{"compound": "CsAlH4 (cesium tetrahydroaluminate)", "space_group": "F-43m, no. 216", "method": "DFT (r2SCAN)", "ρ [g/cm³]": 2.13, "decomposition energy (negative if stable) [meV/atom]": 30, "atomisation energy per atom [eV atom⁻¹]": 2.54}
{"compound": "Be2 N4 W1 Zn1", "space_group": "Pc, no. 7", "method": "DFT (r2SCAN)", "ρ [g/cm³]": 6.79, "decomposition energy (negative if stable) [meV/atom]": 18, "atomisation energy per atom [eV atom⁻¹]": 5.30}
{"compound": "ScReAl", "space_group": "Imma", "method": "DFT (PBEsol)", "ρ [g/cm³]": 8.49, "DOS(EF) [per eV per atom]": 0.72}
{"compound": "Al3 Ca4 Ga3 O12 Te1", "space_group": "P-43n, no. 218", "method": "DFT (r2SCAN)", "ρ [g/cm³]": 3.21, "decomposition energy (negative if stable) [meV/atom]": 15, "atomisation energy per atom [eV atom⁻¹]": 5.58}
{"compound": "matlockite-type calcium hydride chloride", "method": "r2SCAN+rVV10", "ρ [g/cm³]": 2.59, "decomposition energy (negative if stable) [meV/atom]": -42, "atomisation energy per atom [eV atom⁻¹]": 3.76, "measured": "density = 2.45 g/cm³ (PbClF type, 298 K)"}
{"compound": "Li2CuSiP", "space_group": "R3m", "method": "DFT (PBE)", "ρ [g/cm³]": 3.03, "decomposition energy (negative if stable) [meV/atom]": 148, "atomisation energy per atom [eV atom⁻¹]": 3.28, "DOS(EF) [per eV per atom]": 0.26}
{"compound": "Bi2 Hg1 Pb2 Te5", "space_group": "P-3m1, no. 164", "method": "DFT (r2SCAN)", "ρ [g/cm³]": 7.65, "decomposition energy (negative if stable) [meV/atom]": 24, "atomisation energy per atom [eV atom⁻¹]": 2.51}
{"compound": "Cd1 Ga1 In1 Te4", "space_group": "I-4, no. 82", "method": "r2SCAN+rVV10", "ρ [g/cm³]": 5.64, "decomposition energy (negative if stable) [meV/atom]": 6, "atomisation energy per atom [eV atom⁻¹]": 2.88}
{"compound": "IrTe2", "space_group": "Pa-3", "method": "DFT (r2SCAN)", "ρ [g/cm³]": 10.81, "decomposition energy (negative if stable) [meV/atom]": 98, "atomisation energy per atom [eV atom⁻¹]": 4.14, "DOS(EF) [per eV per atom]": 0.78, "measured": "IrTe2 (P-3m1): density = 10.3 g/cm³ (X-ray density)"}
{"compound": "cubic perovskite rubidium calcium chloride", "method": "r2SCAN+rVV10", "ρ [g/cm³]": 2.54, "atomisation energy per atom [eV atom⁻¹]": 4.02}
{"compound": "Mg3In", "space_group": "R-3m", "method": "DFT (r2SCAN)", "ρ [g/cm³]": 3.51, "decomposition energy (negative if stable) [meV/atom]": -9, "atomisation energy per atom [eV atom⁻¹]": 2.00, "DOS(EF) [per eV per atom]": 0.40}
{"compound": "Al7 Be2 C1", "space_group": "P-3m1, no. 164", "method": "DFT (r2SCAN)", "ρ [g/cm³]": 2.68, "decomposition energy (negative if stable) [meV/atom]": 122, "atomisation energy per atom [eV atom⁻¹]": 4.00, "DOS(EF) [per eV per atom]": 0.29}
{"compound": "Ba2 N3 Nb1", "space_group": "Cmc21, no. 36", "method": "r2SCAN+rVV10", "ρ [g/cm³]": 6.37, "decomposition energy (negative if stable) [meV/atom]": 54, "atomisation energy per atom [eV atom⁻¹]": 5.53}
{"compound": "Ge2TeBr2", "space_group": "R-3m", "method": "r2SCAN+rVV10", "ρ [g/cm³]": 5.11, "decomposition energy (negative if stable) [meV/atom]": 59, "atomisation energy per atom [eV atom⁻¹]": 3.02}
{"compound": "delafossite CuScO2", "space_group": "R-3m", "method": "r2SCAN+rVV10", "ρ [g/cm³]": 4.63, "decomposition energy (negative if stable) [meV/atom]": 22, "atomisation energy per atom [eV atom⁻¹]": 6.13}
{"compound": "B6 Li4 O12 Ti11", "space_group": "P21/m, no. 11", "method": "DFT (r2SCAN)", "ρ [g/cm³]": 4.60, "decomposition energy (negative if stable) [meV/atom]": 25, "atomisation energy per atom [eV atom⁻¹]": 6.26, "DOS(EF) [per eV per atom]": 0.21}
{"compound": "Na2PdAs2", "space_group": "Cmcm", "method": "r2SCAN+rVV10", "ρ [g/cm³]": 4.50, "decomposition energy (negative if stable) [meV/atom]": 32, "atomisation energy per atom [eV atom⁻¹]": 3.07}
{"compound": "LaNi2As2", "space_group": "I4/mmm", "method": "DFT (r2SCAN)", "ρ [g/cm³]": 7.78, "atomisation energy per atom [eV atom⁻¹]": 4.69, "DOS(EF) [per eV per atom]": 0.50}
{"compound": "Ti6Cu2Ag", "space_group": "I4/mmm", "method": "r2SCAN+rVV10", "ρ [g/cm³]": 6.15, "decomposition energy (negative if stable) [meV/atom]": 0, "atomisation energy per atom [eV atom⁻¹]": 4.64, "DOS(EF) [per eV per atom]": 0.48}
{"compound": "Ca1 N4 Pa2", "space_group": "P2/m, no. 10", "method": "DFT (r2SCAN)", "ρ [g/cm³]": 7.45, "decomposition energy (negative if stable) [meV/atom]": 206, "atomisation energy per atom [eV atom⁻¹]": 6.47}
{"compound": "Mg3 Pb1", "space_group": "Pm-3m, no. 221", "method": "DFT (r2SCAN)", "ρ [g/cm³]": 5.04, "decomposition energy (negative if stable) [meV/atom]": 36, "atomisation energy per atom [eV atom⁻¹]": 2.08, "DOS(EF) [per eV per atom]": 0.38}
{"compound": "Ca1 H1 I1 O1", "space_group": "C2/m, no. 12", "method": "r2SCAN+rVV10", "ρ [g/cm³]": 3.71, "decomposition energy (negative if stable) [meV/atom]": -57, "atomisation energy per atom [eV atom⁻¹]": 4.25}
{"compound": "Hf3 Tc2 Zn1", "space_group": "P-3m1, no. 164", "method": "DFT (r2SCAN)", "ρ [g/cm³]": 12.69, "decomposition energy (negative if stable) [meV/atom]": 16, "atomisation energy per atom [eV atom⁻¹]": 5.98, "DOS(EF) [per eV per atom]": 0.46}
{"compound": "B3 Ge1 Li3 O12 Ti2", "space_group": "I-4, no. 82", "method": "DFT (r2SCAN)", "ρ [g/cm³]": 3.12, "decomposition energy (negative if stable) [meV/atom]": 55, "atomisation energy per atom [eV atom⁻¹]": 5.99}
{"compound": "H1 P1 Ra1", "space_group": "P4/nmm, no. 129", "method": "DFT (r2SCAN)", "ρ [g/cm³]": 5.99, "decomposition energy (negative if stable) [meV/atom]": 101, "atomisation energy per atom [eV atom⁻¹]": 3.11}
{"compound": "Ba1 Pd3 Zn2", "space_group": "P6/mmm, no. 191", "method": "DFT (PBEsol)", "ρ [g/cm³]": 8.83, "DOS(EF) [per eV per atom]": 0.29}
{"compound": "Ba1 Cl4 Pb1", "space_group": "Pmc21, no. 26", "method": "DFT (r2SCAN)", "ρ [g/cm³]": 4.76, "decomposition energy (negative if stable) [meV/atom]": 11, "atomisation energy per atom [eV atom⁻¹]": 3.84}
{"compound": "KCu3Te3", "space_group": "Pm-3n", "method": "DFT (r2SCAN)", "ρ [g/cm³]": 5.34, "decomposition energy (negative if stable) [meV/atom]": 35, "atomisation energy per atom [eV atom⁻¹]": 3.11, "DOS(EF) [per eV per atom]": 0.58}
{"compound": "Cs2Li(OH)3", "space_group": "P-62m", "method": "DFT (r2SCAN)", "ρ [g/cm³]": 3.45, "atomisation energy per atom [eV atom⁻¹]": 3.42}
{"compound": "ordered Ga0.5Al0.5Te", "space_group": "I4cm, no. 108", "method": "r2SCAN+D4", "ρ [g/cm³]": 4.97, "decomposition energy (negative if stable) [meV/atom]": 101}
{"compound": "Cu2 In1 Sr1", "space_group": "R-3m, no. 166", "method": "DFT (r2SCAN)", "ρ [g/cm³]": 5.91, "atomisation energy per atom [eV atom⁻¹]": 3.21, "DOS(EF) [per eV per atom]": 0.493}
{"compound": "cubic double perovskite Rb2NaBiF6", "method": "DFT (r2SCAN)", "ρ [g/cm³]": 4.73, "decomposition energy (negative if stable) [meV/atom]": 16, "atomisation energy per atom [eV atom⁻¹]": 3.85}